DFT results

Within r2SCAN meta-GGA, Sc₃CuC₄ (space group Immm) is found to have a mean interband ε″ (800–2500 nm) of 22. GeS (space group Amm2) was studied in r2SCAN+rVV10, where its mean interband ε″ (800–2500 nm) equals 1.5.